[transition-state theory on HSE06-D3(BJ)//r2SCAN+rVV10] wurtzite-structure (B4) CoO(0001) with 5.7 bridging OH per nm², standing in for the native oxide of cobalt, reaction [C5H7O2]* + Ru(EtCp)2 → EtCp* + [C5H7O2]Ru(EtCp)* (Ru(EtCp)2 = bis(ethylcyclopentadienyl)ruthenium) at a full inhibitor layer of acetylacetone (enol) (bound by Hacac + OH* → C5H7O2* + H2O; 2.8 per nm²), 1.40 nm² cell, gas at 10 Pa (remark: not checked against measurements; a structure isn't fully relaxed; from a constrained structure, not a true saddle; with estimated vibrations): log10 of the forward rate constant from the adsorbed state (s⁻¹) at 250 °C = -54.6
[a mean-field microkinetic model on r2SCAN+rVV10//rev-vdW-DF2 (worse than guessing on published processes)] thermal-mode ALD of TaSi2, step 1 TaI5, step 2 Si2H6, on the Si-terminated TaSi2(10-12) growth surface, doses: 10 Pa for 2 s then 100 Pa for 10 s, with 5 s purges (remark: this model missed its lab check; growth from the precursor alone may be false; saturation is unsure, as dense layers rebuild the surface; no growth of TaSi2; that may be false, as this functional puts deposition too far uphill): net growth per cycle (GPC) of Si at 100 °C = 0.00 atoms/nm², net growth per cycle (GPC) of Ta at 100 °C = 0.00 atoms/nm²
[ωB97M-V/SMD//B3LYP-D4 with 12 explicit outer waters] aqueous [SrF(H2O)7]⁺, square antiprismatic, singlet: sum of IAO charges on the outer-shell water molecules = 0.17 e
[HSE06-D3(BJ)//r2SCAN+rVV10] NH2/NH-terminated amorphous Si3N4 (4.3 NH2/nm², 4.3 NH/nm²), reaction Mo(CO)6 → MoC6O6(NH2)* (in which the surface's Si-N bond parts, with what it took from the surface in brackets) at a full inhibitor layer of acetylacetone (enol) (bound by Hacac + NH2* → C5H7O2* + NH3; 3.4 per nm²), 1.16 nm² cell (remark: not checked against measurements; from a constrained structure, not a true saddle; its edge-sharing tetrahedra may be unusually reactive; one patch of a glass that a learned potential made; the slab has a lower form): energy of the transition state with respect to the separated reactants = 3.97 eV, activation barrier from the adsorbed state = 4.47 eV, ETS(inhibited) − ETS(uninhibited), each at its best site = 3.09 eV
[harmonic transition-state theory on optB88-vdW//rev-vdW-DF2] loss of one H atom from adsorbed CHCCCH2CHC to the Rh(211) surface, leaving CHCCCHCHC* and H* (remark: the same calculation in rev-vdW-DF2 missed its lab check on barriers): log10(k1/s⁻¹), forward step, T = 200 °C = 3.2, log10(k1/s⁻¹), forward step, T = 300 °C = 5.0, log10(k1/s⁻¹), forward step, T = 400 °C = 6.2, log10 of the reverse rate constant in s⁻¹ at 300 °C, per site at unit coverages = 3.0
[ωB97M-V//r2SCAN+rVV10] amorphous Al2O3 with 7.2 OH per nm², MoO2Cl2 adsorbed on a full inhibitor layer of (diethylamino)trimethylsilane (bound by SiMe3(NEt2) + H* → SiC3H9* + C4H11N; 2.7 per nm²), 1.11 nm² cell (remark: not checked against measurements; one patch of a glass that a learned potential made; the slab has a lower form): non-dissociative adsorption energy (negative if bound) = -0.61 eV
[a collision-limit estimate on PBE0-D3(BJ)] gas-phase reaction InMe2(OH) → InMe2 + OH (remark: not checked against measurements): upper-bound log10 k(p→∞) at 200 °C, with k in s⁻¹ = -23.6, upper-bound log10 k(p→∞) at 300 °C, with k in s⁻¹ = -16.4, upper-bound log10 k(p→∞) at 400 °C, with k in s⁻¹ = -11.3
[LC-ωPBE-D3(BJ)/SMD//B3LYP-D4 with no outer waters and a literature proton hydration energy] loss of H⁺ from the C7H6NO4⁺ cation to give neutral C7H5NO4 in water, ligand, in any protonation state: dipicolinate (remark: the same calculation in ωB97M-V/SMD missed its lab check; the method's mean absolute error on like measurements is 3.8 log units): acid dissociation exponent at 25 °C = -2.3
[DFT (PBEsol)] Σ5 (210)[001] symmetric tilt grain boundary in CsCl-type RhAl (remark: not checked against measurements): GB energy = 1.654 J m⁻²
[RPBE] Ru_Al substitution at the CSL Σ9 (221)[1-10] symmetric tilt boundary in RuAl (CsCl structure), one antisite atom per 0.80 nm² (remark: not checked against measurements): energy change on moving the solute from a substitutional site in bulk RuAl to the most stable segregation site = -0.44 eV
[r2SCAN-D4//ωB97X-D3(BJ)] gas-phase dissociative ionization e⁻ + GaCl(OMe) → Ga(OMe)⁺ + Cl + 2 e⁻ (remark: not checked against measurements): Eth (thermochemical, 0 K) = 11.31 eV
[r2SCAN+rVV10] Al single atom on a free-standing 1H-WSe2 monolayer with a single O-for-Se substitution in the top Se layer, where it lands from above: QTAIM charge of Al = 0.99 e, shortest Al-O distance = 1.85 Å
[r2SCAN+SOC + Boltzmann transport with a constant mean free path] Al3Zr3C5 [P63/mmc, hexagonal], r2SCAN structure (remark: the same calculation in r2SCAN missed its lab check; so anisotropic that a polycrystal's value can lie far from the mean; numerically unsure, as it hardly conducts in one direction): apparent carrier conc. n_Hall at 295 K (from magnitude of avg. RH) = 1.18 ×10²² cm⁻³
[optB88-vdW//r2SCAN+rVV10] H-covered Si0.5Ge0.5(100)-(2×1) in which both atoms of every dimer carry one H each, reaction Ge-H* + HfCl4 → Ge-HfCl3* + HCl, 1.22 nm² cell (remark: r2SCAN+rVV10 missed its lab check on barriers; one random arrangement of the alloy): activation barrier from the adsorbed state = 1.43 eV, energy of the transition state with respect to the separated reactants = 0.83 eV
[CCSD(T)//ωB97X-D3(BJ)] the gas-phase dissociative electron attachment e⁻ + C2HF5 → CF3CHF + F⁻, parent molecule: pentafluoroethane (remark: not checked against measurements): Eth (thermochemical, 0 K) = 1.70 eV
[r2SCAN+rVV10] SiO2 (amorphous), one N2 molecule, at one cell's bottleneck, in a ring of 8 Si and 8 O atoms, centred 2.04 Å from the nearest atom of the undisturbed glass, closest contact N to O 2.59 Å (remark: a learned potential made the glass): jump length across the barrier = 6.5 Å, largest net host-atom displacement for the hop across the barrier = 0.3 Å, ΔE‡ for that one hop from the shallower to the deeper site (coarser settings) = 0.76 eV, ΔE‡ for that one hop from the deeper to the shallower site (coarser settings) = 1.25 eV
[r2SCAN meta-GGA] amorphous InGaZnO4 cooled from the melt at 3 K/ps, O atom (bonded to 2 In and 1 Ga; to 1 In and 1 Ga without the defect; 3.40 Å from the defect) at an O vacancy holding one H (charge -1; as H on metal; the missing O was bonded to 2 In, 1 Ga and 1 Zn; nearest metals Zn at 1.7 Å, Ga at 1.7 Å, In at 2.0 Å, In at 2.3 Å and Zn at 3.2 Å) (remark: such values missed their lab check; a learned potential made the glass; it may ionize in a larger cell; metals trap two of the electrons, and in HSE06 such forms are almost never as stable as charge +1): electric quadrupole coupling constant C_Q of the O-17 nucleus = 4.57 MHz, asymmetry parameter η of the electric field gradient tensor = 0.43
[r2SCAN+rVV10] ordered GeSe0.75S0.25 [P-1, triclinic], B_i, an ordered alloy: Q_Bader(B), q = +3 = 1.02 e, Q_Bader(B), q = +1 = 0.74 e, Q_Bader(B), q = -1 = 0.19 e, Q_Bader(B), q = -2 = 0.07 e, Q_Bader(B), q = -3 = -0.01 e
[ωB97M-V//PBE0-D3(BJ)] gas-phase reaction GaH2(NEtMe) → GaH2 + NEtMe (remark: not checked against measurements): reaction enthalpy for bond cleavage at 298 K = 331.5 kJ/mol, Gibbs free energy of reaction at 298 K and 1 bar = 279 kJ/mol, Gibbs free energy of reaction at 500 K and 1 bar = 245 kJ/mol, Gibbs free energy of reaction at 700 K and 1 bar = 211 kJ/mol
[r2SCAN+rVV10] atomic O adsorbed on Cu(100), with half a layer of Cl in fourfold hollows (c(2×2)), coverage 0.99 per nm² (remark: not checked against measurements): adsorption energy, negative when adsorption is favourable = -3.90 eV, adsorption energy referenced to half a gas-phase O2 molecule = -1.07 eV
[RPBE//r2SCAN+rVV10] ruthenium (0001) surface, bare before adsorption, with 23.8 × 10¹⁴ O atoms/cm² adsorbed, removal of one surface atom as RuO3(g), 0.76 nm² cell (remark: not checked against measurements; a rebuilt layer, which a real surface needn't reach; an upper bound; r2SCAN+rVV10's magnetism here may be an artefact): E_rem, lowest value among the sites found, any ligands sourced from the surface = 1.52 eV
[harmonic transition-state theory on rev-vdW-DF2] fluorine transfer from adsorbed SiFI to the Si-terminated (10-11) surface of hexagonal MoSi2 to form adsorbed SiI (remark: this method missed its lab check on barriers): log10 of the reverse rate constant in s⁻¹ at 300 °C, per site at unit coverages = 7.3
[PBE0-D3(BJ)/SMD//B3LYP-D4] Si-Si bond cleavage in SiH2(SiH3)-SiH3 (a cluster model of silicon) by OH⁻ in aqueous solution, 3 further explicit waters, etchant at 1 mol/L, associative path (remark: this method missed its lab check): Gibbs energy of activation at 25 °C taken as the largest increase from the reactants or any preceding minimum = 58.5 kJ/mol, common logarithm of the transition-state theory (TST) rate per bond per second in 1 molar etchant at 25 °C = 2.5
[LAK] InRh2La2 [P4/mbm, tetragonal], r2SCAN structure: Sharvin conductance per unit area through the (001) plane = 0.406 ×10¹⁵ S/m², Sharvin conductance per unit area through the (100) plane = 0.264 ×10¹⁵ S/m², Sharvin conductance per unit area through the (110) plane = 0.258 ×10¹⁵ S/m², Sharvin conductance per unit area through the (101) plane = 0.390 ×10¹⁵ S/m², Sharvin conductance per unit area through the (111) plane = 0.374 ×10¹⁵ S/m²